DFT results

SnEuP (P4/nmm, no. 129); r2SCAN+rVV10; average Eu Bader charge 1.45 e; average Sn Bader charge 0.03 e; average P Bader charge -1.48 e
SnPtSe (P2₁3, no. 198); r2SCAN meta-GGA; average Pt Bader charge -0.59 e; average Sn Bader charge 1.04 e; average Se Bader charge -0.44 e
BiSe₂ (C2/m, no. 12); r2SCAN+rVV10; average Bi Bader charge 1.10 e; average Se Bader charge -0.55 e
KLiPbF6 (P-31c); r2SCAN meta-GGA; average K Bader charge 0.92 e; average Li Bader charge 0.92 e; average Pb Bader charge 2.49 e; average F Bader charge -0.72 e
Ru₃Ni₃V₂ (Pmmm, no. 47); r2SCAN meta-GGA; average V Bader charge 1.18 e; average Ni Bader charge -0.29 e; average Ru Bader charge -0.50 e
CoSc₂Si₃ (Cm, no. 8); r2SCAN meta-GGA; average Sc Bader charge 1.51 e; average Co Bader charge -1.07 e; average Si Bader charge -0.65 e
YScPdAu (Amm2); r2SCAN meta-GGA; average Y Bader charge 1.70 e; average Sc Bader charge 1.60 e; average Pd Bader charge -1.55 e; average Au Bader charge -1.75 e
Nb₂Tl₅Cl₁₂ (C2/m, no. 12); r2SCAN+rVV10; average Tl Bader charge 0.73 e; average Nb Bader charge 1.97 e; average Cl Bader charge -0.63 e